{"formula": "C-type yttrium oxide", "case": "N dopant on an O site next to a Ca dopant on an Y site, in its lowest form at each charge", "xc": "DD-r2SCAN", "remark": "the supercell may bias an open shell's anisotropy; not checked against measurements", "(dE_f/dε_∥)_min over orientations, (001) biaxial strain, tension positive, q = +1, E_F = E_VBM [meV/%]": -103, "(dE_f/dε_∥)_max over orientations, (001) biaxial strain, tension positive, q = +1, E_F = E_VBM [meV/%]": 76, "minimum ∂E_form/∂ε over orientations, uniaxial tension along [110] with lateral relaxation, charge state +1, Fermi level at E_v [meV/%]": -50, "max. dE_f/dε over orientations (uniaxial stress ∥ [110], tensile ε > 0, q = +1, E_F = E_VBM) [meV/%]": 75}
{"formula": "ruthenium monosilicide", "sg": "Pm-3m", "case": "Hf dopant on a Si site", "xc": "r2SCAN", "QTAIM atomic charge q(Hf) [e]": 1.63, "local magnetic moment on Hf [μB]": 0, "relaxation volume ΔV_rel [Å³]": 8.6, "nearest Hf–Ru separation [Å]": 2.61, "nearest Hf–Si separation [Å]": 2.93}
{"formula": "GaAl7N8", "sg": "Cm", "case": "interstitial Pt, an ordered alloy", "xc": "DD-RSH-CAM", "remark": "a lower state may be missing; spin-orbit coupling matters here, and is left out; less sure for a partly filled d or f shell; this method missed its lab check", "(3+/4+) level relative to the valence band maximum [eV]": 0.96, "(3+/4+) level's depth below the conduction band minimum [eV]": 5.03, "(+/3+) level relative to the valence band maximum [eV]": 1.52, "(+/3+) level's depth below the conduction band minimum [eV]": 4.46}
{"formula": "SiICH3* → CH3* + SiI* on the Si-terminated HfSi(210) surface (b < c < a)", "xc": "optB88-vdW//rev-vdW-DF2", "remark": "the same calculation in rev-vdW-DF2 missed its lab check", "energy barrier for the surface reaction from the adsorbed initial state [eV]": 1.39}
{"formula": "nickel monosilicide", "sg": "Pnma", "case": "pair of off-center substitutional N atoms on Ni sites, MnP type structure, 96-site supercell", "xc": "RPBE on rescaled r2SCAN geometries", "remark": "not checked against measurements; may include binding to the vacancy beside N; the two sharing one site, which wasn't tried, may be lower; the interaction reaches far, so further shells and periodic images may matter", "E_b of the most stable configuration found (E_b > 0 for attraction) [eV]": 1.488}
{"formula": "gallium nitride", "case": "Mn dopant on a Ga site next to a Be dopant on a Ga site, charge -1, spin 2, about Cs symmetry, nucleus: Ga with 4 N at 1.93 to 1.97 Å, 3.13 Å from the atom with the most spin, mean of 2 alike", "xc": "DD-PBE0 on HSE06 geometries", "⁶⁹Ga quadrupole coupling constant [MHz]": -9.70, "integrated spin magnetization in the atom's Voronoi volume [electrons]": 0.013}
{"formula": "amorphous InGaO_x (In/Ga = 1/5)", "case": "O atom (bonded to 3 Ga; to 4 Ga without the defect; 3.64 Å from the defect) at an O vacancy holding one H (charge +1; as H on metal; the missing O was bonded to 1 In and 2 Ga; nearest metals Ga at 1.7 Å, In at 2.2 Å, Ga at 2.8 Å, Ga at 3.0 Å and Ga at 3.3 Å)", "xc": "LAK on r2SCAN geometries", "remark": "such values missed their lab check; a learned potential made the glass; includes a lasting rearrangement of the glass", "C_Q(¹⁷O) [MHz]": 3.92}
{"formula": "hafnon (hafnium silicate)", "case": "Sn dopant on a Hf site, net spin 1 μB at charge -1 and 0 μB at charge -2", "xc": "r2SCAN", "remark": "one charge is never the lowest (negative U); such values missed their lab check", "E(q = -1, R_eq of q = -2) − E(q = -1, R_eq of q = -1) [eV]": 1.21, "Huang–Rhys factor for lattice relaxation after the charge-state change -2 → -1, evaluated in charge state -1": 24, "ħΩ (charge -1, -1/-2 configuration coordinate) [meV]": 44, "E(q = -2, R_eq of q = -1) − E(q = -2, R_eq of q = -2) [eV]": 1.22, "Huang–Rhys factor for lattice relaxation after the charge-state change -1 → -2, evaluated in charge state -2": 25, "ħΩ (charge -2, -1/-2 configuration coordinate) [meV]": 42}
{"formula": "a Si dangling bond (backed by two C and one N) near the interface of nitrided SiO2 on 4H-SiC(11-20)", "case": "0.6 Å into the 4H-SiC from interface 1, total charge 0, reaction: Si-H + NH3 → Si-NH2 + H2", "xc": "HSE06", "remark": "one path at one site in one model; the bonds that change differ from those named; not checked against measurements", "activation energy of the forward reaction [eV]": 0.84, "backward barrier [eV]": 1.42, "ΔE_rxn [eV]": -0.58}
{"formula": "amorphous InGaZnO4 of low density (5.24 g/cm³)", "case": "O atom (bonded to 2 In and 1 Zn; 2.94 Å from the defect) at an O vacancy holding two H (charge 0; as two H on metals; the missing O was bonded to 1 In, 1 Ga and 1 Zn; nearest metals Ga at 1.7 Å, Zn at 2.0 Å, In at 2.6 Å, Zn at 3.0 Å and In at 3.6 Å)", "xc": "HSE06 on r2SCAN geometries", "remark": "such values missed their lab check; a learned potential made the glass; includes a lasting rearrangement of the glass; the sign means little, as η is near 1", "C_Q(¹⁷O) [MHz]": -6.34}
{"formula": "amorphous In-Ga-Zn oxide (In:Ga:Zn = 2:1:3)", "case": "O atom (bonded to 1 In and 2 Zn; 3.35 Å from the defect) at an O vacancy (charge 0; the missing O was bonded to 3 In; nearest metals In at 1.9 Å, In at 2.0 Å, In at 2.6 Å, Ga at 2.7 Å and Ga at 3.2 Å)", "xc": "r2SCAN", "remark": "such values missed their lab check; a learned potential made the glass", "C_Q(¹⁷O) [MHz]": 3.95, "quadrupolar asymmetry": 0.39}
{"formula": "monoclinic ZrO2", "sg": "P21/c", "case": "Cl on O's site next to Y on Zr's site, charge +1, spin 1/2, on the O site with 3 Zr at a mean 2.09 Å, about C1 symmetry, nucleus: Y with 6 O at 2.17 to 2.36 Å and 1 Cl at 2.74 Å, part of the defect, 3.76 Å from the atom with the most spin", "xc": "PBEsol on HSE06 geometries", "remark": "this charge is never the stable one; the isotropic part lacks core polarization", "isotropic hyperfine constant a of yttrium-89 [MHz]": 0.33, "⁸⁹Y dipolar hyperfine coupling constant T (A∥ = A_iso + 2T) [MHz]": -0.07}
{"formula": "gaseous Co(CO)2(NO)(thf)", "case": "name: dicarbonyl(nitrosyl)(tetrahydrofuran)cobalt", "xc": "B2GP-PLYP-D3(BJ)//ωB97X-D3(BJ)", "remark": "not checked against measurements; an electronic state is unsure", "vertical ionization energy [eV]": 7.79}
{"formula": "Ti3SiC2", "sg": "P63/mmc", "case": "interstitial Fe", "xc": "r2SCAN", "QTAIM atomic charge q(Fe) [e]": -0.75, "local magnetic moment on Fe [μB]": 1.58, "relaxation volume ΔV_rel [Å³]": 9.5, "nearest Fe–Si separation [Å]": 2.19, "nearest Fe–Ti separation [Å]": 2.49}
{"formula": "amorphous phase of In-Ga-Zn-O with 4:1:1 cation stoichiometry", "case": "In atom (neighbours O at 2.09, 2.11, 2.16 and 2.25 Å; H at 1.77 Å; nearest metal In at 3.21 Å; 1.77 Å from the defect) at interstitial H (charge -1; as H on metal; nearest metals In at 1.8 Å, Zn at 2.0 Å, In at 2.6 Å, Ga at 3.0 Å and Ga at 3.2 Å)", "xc": "r2SCAN", "remark": "not checked against measurements; a learned potential made the glass; usually not the lowest form at this charge; without the cell's charged background, about 0.2 eV higher per unit of positive charge; with the core hole its sign may differ", "ΔE_B(In 1s, initial state) with respect to the pristine-film In average [eV]": 0.39, "In 1s binding energy shift in the initial-state approximation, relative to the same atom without the defect [eV]": 0.38}
{"formula": "Ga dangling bond (backed by two As and one O) with Ge in place of the Ga near the interface of Al2O3 on cation-terminated In0.5Ga0.5As(001)", "case": "0.3 Å into the In0.5Ga0.5As from interface 2, the lower cation-terminated (001) face of In0.5Ga0.5As against Al2O3", "xc": "r2SCAN", "remark": "one site in one model; shallow levels aren't counted", "equilibrium defect charge state across the full band gap of In0.5Ga0.5As [e]": 0.00}